| crystal | space group | case | method | remark | result |
|---|---|---|---|---|---|
| a free-standing (211) film of 5 cation layers cut from antipolar orthorhombic (Pbca) HfO2 | - | indexed on a 10.0 × 5.2 × 5.0 Å cell, in-plane lattice relaxed, with areas as cut, bare | r2SCAN+rVV10 | not checked against measurements; the k-mesh can miss a band edge | VBM depth below the mean vacuum level of the two faces 7.15 eV; electron affinity averaged over both surfaces 2.80 eV; computed electronic band gap (counting any surface states) 4.35 eV |
| bare Mo(110) | - | C atom (in C4H9S; bonded to 3 H and C) of reacted BuSH (split into C4H9S (on Mo) and H (on Mo)), coverage 0.89 per nm² | RPBE ΔSCF on r2SCAN+rVV10 geometries | its lab check passed, but had no case like this; other products may be lower; the hole is probably overscreened in this small cell | C 1s BE (vs. E_F, one-point calibration to experiment) 284.83 eV |
| amorphous phase of In-Ga-Zn-O with 1:2:1 cation stoichiometry | - | In atom (neighbours O at 2.10, 2.21, 2.28 and 2.46 Å; nearest metal Ga at 2.87 Å; 2.55 Å from the defect) with the most spin in its sphere at an O vacancy holding one H (charge 0; as H on metal; the missing O was bonded to 1 In and 2 Ga; nearest metals Ga at 1.9 Å, In at 2.6 Å, Ga at 2.7 Å, In at 3.0 Å and In at 3.6 Å) | r2SCAN | not checked against measurements; a learned potential made the glass; this method's Ga and In couplings were 30 to 70% too small in two measured radicals; the isotropic part lacks core polarization; this form is never the stable one in HSE06 | A_iso(¹¹⁵In) 7409 MHz; A_min(¹¹⁵In) (hyperfine principal value of smallest magnitude) 7318 MHz; ¹¹⁵In HFCC (intermediate-magnitude principal component) 7328 MHz; strongest principal hyperfine coupling to the indium-115 nucleus 7582 MHz |
| anatase-phase TiO2 with 1 Ti replaced by In and 1 O replaced by Cl in a cell of 8 formula units | - | lowest arrangement found, stress-free, space group P1 | r2SCAN+rVV10 | not checked against measurements; functionals give different forms of the anatase cell | smallest of the lattice parameters a, b and c 3.734 Å; intermediate unit-cell dimension 4.337 Å; maximum cell edge length, max(a, b, c) 9.341 Å; V_cell/Z 37.81 Å^3; maximum atomic displacement from ideal positions 0.64 Å |
| titanium boride (TiB2) | P6/mmm | Ag diffusion by exchange with a vacancy, on Ti's site, paired with a vacancy of Ti, rich limits set by the pure elements or spontaneous vacancies, ignoring other compounds | PBEsol on r2SCAN geometries | the same calculation in r2SCAN missed its lab check; may not be converged with the cell's size; diffusion in real samples may be far faster | Q with thermal equilibrium vacancies (Ti-rich limit) 10.78 eV; Q with thermal equilibrium vacancies (B-rich limit) 7.39 eV |
| amorphous In-Ga mixed oxide with a molar In-to-Ga ratio of 1:2 | - | O atom (bonded to 1 In and 2 Ga; 3.56 Å from the defect) at an O vacancy (charge 0; the missing O was bonded to 2 In and 2 Ga; nearest metals Ga at 1.8 Å, In at 1.8 Å, Ga at 2.2 Å, In at 2.8 Å and Ga at 3.5 Å) | HSE06 on r2SCAN geometries | such values missed their lab check; a learned potential made the glass; includes a lasting rearrangement of the glass | ¹⁷O NMR quadrupolar coupling parameter C_Q 5.36 MHz |
| α-GeSe | Pnma | interstitial Ru | DD-RSH-CAM | a lower state may be missing; a charge may not be stable; this method missed its lab check on levels | emission linewidth at 300 K for electron capture by the +1 charge state 0.27 eV |
| CHCHCHCHCH on Ni(111) | - | - | optB88-vdW//rev-vdW-DF2 | the same calculation in rev-vdW-DF2 missed its lab check | formation energy referenced to gas-phase CH4 and H2 4.86 eV |
| beta-Si3N4 | P63/m | As on N's site, on the N site with 3 Si neighbours at a mean 1.74 Å, net spin 0 μB at charge 0 and 1 μB at charge -1 | r2SCAN | one charge is never the lowest (negative U); such energies were too low in their lab check | vertical photoionization energy for electron emission from charge state -1 2.30 eV; vertical transition energy for radiative hole capture, initial charge state -1 2.69 eV |
| gas-phase reaction Zn(CH3)2 + HI → Zn(CH3)I + CH4 | - | - | transition-state theory with Eckart tunneling on r2SCAN-D4//ωB97X-D3(BJ) | the same calculation in ωB97M-V missed its lab check on rates | log10 of the bimolecular rate constant in cm³/(molecule·s) at 100 °C (high-pressure limit) -14.2; log10 of the bimolecular rate constant in cm³/(molecule·s) at 200 °C (high-pressure limit) -13.8; log10 of the bimolecular rate constant in cm³/(molecule·s) at 300 °C (high-pressure limit) -13.6; log10 of the bimolecular rate constant in cm³/(molecule·s) at 400 °C (high-pressure limit) -13.4 |
| elementary step CCHCHCC* + * → CCHCHC* + C* on Ir(211) | - | - | RPBE//rev-vdW-DF2 | the barrier may be too low, as DFT didn't follow the whole path | forward barrier E_a,fwd, referenced to the adsorbed reactant 1.12 eV |
| O vacancy in amorphous In–Ga–O with a cation ratio In:Ga of 1:5 | - | 180-atom sample no. 6 | HSE06 (relaxed in HSE06) | a learned potential made the glass; not checked against measurements; corrected for the glass's own relaxation | minimax barrier for long-range diffusion starting at the lowest-energy site, charge state +2 1.91 eV |
| Si dangling bond back-bonded to three Si atoms near the HfO2/Si(001) interface | - | 0.6 Å into the Si from interface 1, the upper (001) face of Si against HfO2 | r2SCAN | one site in one model; one charge is only metastable; a nearby site is lower; a lower state of another sort isn't counted; the same calculation in HSE06 failed its lab check | thermodynamic charge-state transition energy (+1/0) from the top of the silicon valence band -0.20 eV |
| gas-phase dissociative electron attachment e⁻ + ZrCl3(SMe) → ZrCl2(SMe)⁻ (rearranged) + Cl | - | - | r2SCAN-D4//ωB97X-D3(BJ) | not checked against measurements; a ground state's spin is unsure | E_th (thermochemical, 0 K) 3.68 eV |
| Ta | Im-3m | in biaxial tension in (111), equal strains in the plane, free along its normal | r2SCAN | - | strain energy at 0.8% biaxial strain 2.0 meV atom⁻¹; strain energy at 2% biaxial strain 12.4 meV atom⁻¹; strain energy at 4% biaxial strain 43.4 meV atom⁻¹; strain energy at 6% biaxial strain 89.7 meV atom⁻¹ |
| gas-phase reaction Al(dmap)3 + H2O → Al(OH)(dmap)2 + Hdmap | - | dmap: 1-dimethylamino-2-propoxo | ωB97M-V//PBE0-D3(BJ) | not checked against measurements; the barrier from the reactants' complex may be much higher | single-step enthalpy barrier at 298 K from separated reactants 22.4 kJ mol⁻¹; one-step Gibbs free energy barrier at 298 K and 1 bar relative to the separated reactants 74 kJ mol⁻¹; one-step Gibbs free energy barrier at 500 K and 1 bar relative to the separated reactants 109 kJ mol⁻¹; one-step Gibbs free energy barrier at 700 K and 1 bar relative to the separated reactants 144 kJ mol⁻¹ |
| Si–Si bond-breaking reaction of SiH(SiH3)2-SiH3, a cluster model for silicon, with HF plus HCl in water | - | 3 further explicit waters, etchant at 1 mol/L, its parts already together, direct path with no adduct | LC-ωPBE-D3(BJ)/SMD//B3LYP-D4 | this method missed its lab check; the change with temperature is unreliable | log10 of the per-bond transition state theory rate in s⁻¹ at 80 °C with 1 M preformed etchant complex -9.4 |
| nickel silicide (NiSi) | Pnma | He_i center, most stable site, He next to 4 Si and 6 Ni | r2SCAN | - | nearest He–Si separation 2.03 Å; nearest He–Ni separation 2.11 Å; distance from He to the nearest ideal Si lattice site 1.88 Å |
| an isolated pair of neutral H and Ar atoms | - | lowest electronic state found, relative to the separate atoms | scalar-relativistic r2SCAN | not checked against measurements | V(r = 1.2 Å) 3.548 eV; V(r = 1.3 Å) 2.649 eV; V(r = 1.4 Å) 1.979 eV; V(r = 1.5 Å) 1.472 eV; V(r = 1.6 Å) 1.089 eV; V(r = 1.8 Å) 0.587 eV |
| gas-phase reaction between TiI4 and SiH3 yielding TiI3 and SiH3I by abstraction | - | - | PBE0-D3(BJ)//ωB97X-D3(BJ) | the same calculation in ωB97M-V missed its lab check on transition metals' reaction enthalpies | enthalpy change from reactants to products at 298 K -79.7 kJ mol⁻¹ |
| Au-Al compound Au2Al | Pnma | r2SCAN structure, axes b < a < c | r2SCAN with spin–orbit coupling | - | ρλ along the a axis at constant λ 14.9 ×10⁻¹⁶ Ω m²; ρλ along the b axis at constant λ 12.1 ×10⁻¹⁶ Ω m²; (ρ₀λ)_c, constant mean free path 23.0 ×10⁻¹⁶ Ω m²; product of bulk resistivity and electron mean free path ρ_0λ (constant λ, conductivity averaged over directions) 15.5 ×10⁻¹⁶ Ω m² |
| the reaction CoCp2* → Co(Cp)* + (Cp)* on Co(0001) | - | - | harmonic transition-state theory on optB88-vdW//rev-vdW-DF2 | the same calculation in rev-vdW-DF2 missed its lab check on barriers; it probably has a faster way to split; the saddle is mainly another motion than the bond's breaking | log10 of the forward rate coefficient in s⁻¹ at 200 °C 1.8; log10 of the forward rate coefficient in s⁻¹ at 300 °C 3.6; log10 of the forward rate coefficient in s⁻¹ at 400 °C 4.9; log₁₀(k_−1/s⁻¹), reverse step, per site with θ = 1 for each reacting adsorbate, T = 300 °C -9.6; log10 of the fraction of gas-phase collisions with the surface that lead to reaction at 300 °C -2.1 |
| Si-I | - | Te_Si center, in its lowest form at each charge | DD-r2SCAN | - | one third of the trace of the isotropic elastic dipole tensor, Tr(P)/3, in the +2 charge state with the Fermi energy at the valence-band edge (positive if the defect expands the lattice) 8.4 eV |
| gaseous MgCl(SMe)⁺ | - | doublet, cation of: chloro(methanethiolato)magnesium | ωB97X-D3(BJ) | - | Mg Hirshfeld charge 0.82 e; Cl Hirshfeld charge -0.28 e; Hirshfeld charge on the methanethiolato ligand 0.45 e; integrated spin density on the Mg atom (Hirshfeld partitioning) 0.03; integrated spin density on the Cl atom (Hirshfeld partitioning) 0.00; Hirshfeld spin population on the methanethiolato ligand 0.97 |
| Pt in place of one Si atom 4.2 Å below the Si-terminated MnP-type RhSi(011) surface | - | axes b < a < c | BEEF-vdW on rescaled rev-vdW-DF2 geometries | the same calculation in rev-vdW-DF2 missed its lab check on pure metals | ΔE_sub (Pt from Pt(s), Si to Si(s)) 2.89 eV |
| the reaction C2H5* → CH3CH* + H* on Si-terminated Mo3Si(110) | - | - | harmonic transition-state theory on optB88-vdW//rev-vdW-DF2 | the same calculation in rev-vdW-DF2 missed its lab check on barriers | log10 of the forward rate coefficient in s⁻¹ at 200 °C 3.9; log10 of the forward rate coefficient in s⁻¹ at 300 °C 5.4; log10 of the forward rate coefficient in s⁻¹ at 400 °C 6.4; log₁₀(k_−1/s⁻¹), reverse step, per site with θ = 1 for each reacting adsorbate, T = 300 °C 11.4 |
| the (314) twin boundary in C11b WSi2 | - | - | r2SCAN + Landauer transport | this method missed its lab check on pure metals' clean boundaries; may not be converged; sensitive to the cell, as the crystal has few channels | AR 7.86 fΩ m²; ⟨R⟩, average electron reflection probability 53.9 %; G/A (Landauer) 0.06852 ×10¹⁵ S/m² |
| vitreous Si4O5N2 | - | reaction Si-O + NH3 → Si-NH2 + H-O of one molecule with one Si-O bond, at one 1.61 Å bond picked as typical, with the attacked Si bonded to 3 O and 1 N, and the leaving O to 2 Si at an angle of 149° to the bond | r2SCAN+rVV10 | a learned potential made the glass | ZPE correction to the energy of the reactant complex (relative to the isolated molecule and pristine glass) 0.14 eV; ZPE correction to the barrier measured from the separated reactants (free gas and empty glass) 0.05 eV |
| Lu-Al compound LuAl | Pbcm | r2SCAN structure, axes c < a < b | LAK + Boltzmann transport with a constant mean free path | not checked against measurements | relative resistivity change in a transverse magnetic field (orbital effect, averaged over three axes, B times mean free path of 100 T nm) 4.2 %; relative resistivity change in a transverse magnetic field (orbital effect, averaged over three axes, B times mean free path of 1000 T nm) 95 %; longitudinal orbital MR ratio [ρ(B) − ρ(0)]/ρ(0) at Bℓ = 100 T nm, three-axis mean 1.7 %; longitudinal orbital MR ratio [ρ(B) − ρ(0)]/ρ(0) at Bℓ = 1000 T nm, three-axis mean 20 % |
| titanium silicide (TiSi2) | Cmcm | P_i center | PBEsol | not checked against measurements; a host atom left its site as it relaxed | relative formation energy of P (most stable site = 0) under extreme Ti-rich conditions, at which a native defect forms at no energy cost 5.79 eV; relative formation energy of P (most stable site = 0) under extreme Si-rich conditions, at which a native defect forms at no energy cost 4.53 eV; formation energy relative to the most stable P site, at the midpoint of the chemical potential range 5.16 eV |
| La6Ge3I5 | C2/m | r2SCAN structure, axes b < c < a | HSE06 + Boltzmann transport with a constant mean free path | not checked against measurements; without dispersion, so weakly bound layers or chains may lie too far apart | relative resistivity change in a transverse magnetic field (orbital effect, averaged over three axes, B times mean free path of 100 T nm) 3.0 %; relative resistivity change in a transverse magnetic field (orbital effect, averaged over three axes, B times mean free path of 1000 T nm) 79 %; longitudinal orbital MR ratio [ρ(B) − ρ(0)]/ρ(0) at Bℓ = 100 T nm, three-axis mean 1.1 %; longitudinal orbital MR ratio [ρ(B) − ρ(0)]/ρ(0) at Bℓ = 1000 T nm, three-axis mean 13 % |
| CH3C(CH2)NC(CH3)NC(CH3)CH3/δ-Ni2Si(100) (Ni-terminated, axes b < a < c) | - | - | rev-vdW-DF2 | - | ΔZPVE on adsorption 0.03 eV; net Bader charge of the adsorbate -0.94 e; ΔΦ_ads at an area of 1.57 nm² per adsorbate -0.88 eV; maximum harmonic vibrational wavenumber of the adsorbate 3113 cm-1 |